DFT results

atomic H adsorbed on a free monolayer of h-BN, coverage 0.74 per nm² by r2SCAN+rVV10 (remark: not checked against measurements) → Ead (negative values indicate attraction to the surface) -0.07 eV, adsorption energy per half H2 molecule consumed, free H2 as reference 2.26 eV
B-substituted wurtzite Al0.67Sc0.33N (8.33% cation-site substitution), (0001) film at +1% biaxial strain, one quasi-random Al28Sc16B4N48 cell, single domain by r²SCAN (remark: not checked against measurements) → stiffness matrix element C11 294 GPa, stiffness matrix element C12 141 GPa, stiffness matrix element C13 121 GPa, stiffness matrix element C33 181 GPa, stiffness matrix element C44 105 GPa
vitreous Al2SiO5, reaction Al-O + H2O → Al-OH + H-O of one molecule with one Al-O bond, at one 1.7 Å bond picked for a low transition state and for a low product, with the attacked Al bonded to 4 O, and the leaving O to 2 Al at an angle of 126° to the bond, at the transition state by r2SCAN+rVV10 (remark: a learned potential made the glass; other bonds change too; the attacked bond doesn't fully break) → net Bader charge of the aluminum atom under attack 2.49 e, AIM charge on the departing oxygen atom -1.56 e, Bader charge on the O atom of the molecule -1.42 e, partial charge (Bader) on the transferred H 0.65 e
surface step MoOCl4* + SiH3* → MoOCl3* + SiH3Cl* on the silicon-terminated (110) face of Mo3Si by r2SCAN+rVV10//rev-vdW-DF2 (remark: this method puts whole depositions too far uphill) → energy of reaction with all species adsorbed separately -0.52 eV